Calculations on HfSi6C7 (Imm2) with PBEsol yield an electron effective mass m* of 0.37 m0.